First-principles data

Formula; System; Theory; Remark; Result
oxygen vacancy in amorphous In–Ga–Zn–O (In:Ga:Zn = 3:1:1); sample #7 (168 atoms), Fermi level at the CBM, relative to ½O2; DFT (r2SCAN); "a learned potential made the glass; not checked against measurements; corrected for the glass's own relaxation"; E_form,min + E_mig (long-range), charge +2 2.38 eV
H_i defect in amorphous In-Hf-Zn oxide, cation ratio In:Hf:Zn = 3:1:2; sample #1 (145 atoms), Fermi level at the CBM, relative to ½H2; HISS; "a learned potential made the glass; the activation energy is too high, to judge by measurements on In-Ga-Zn oxides"; E_form,min + E_mig (long-range), charge +1 0.68 eV